Crystal	Space group	Case	Method	Remark	Result
Ba2MgAu6Si	R-3m	-	SevenNet-0 (machine-learned potential)	-	incompressibility 64 GPa
Cd₃Zn₅S₆Te₂	#156	substitutional phosphorus impurity at the sulfur site (P_S) (site 2 of 6), on 1 of 18 sublattice sites	DFT-PBEsol	-	calculated largest gap near E_F 0.422 eV; calculated energy separation between the highest filled and lowest empty states 0.000 eV
Be₆Mn₈Si₆O₂₄SeS	#195	-	DFT-PBEsol	not the ground state	incompressibility 123 GPa
Ni₂CuAl(110)	#47	8.2-Å-thick slab	HSE12s	-	N(E) within ~0.2 eV of E_F 0.263 states/eV per atom